DFT results

(110)-oriented ordered Ge0.5Si0.5O2 surface (C222_1, No. 20), slab thickness = 5.1 Å
functional: PBE
surface energy: 0.56 J/m2

Rb2PdC2 (P-3m1), (11-20) surface, 8.0 Å film
functional: PET-OMat-S+D3(BJ) (machine-learned potential)
surface energy: 0.43 J/m2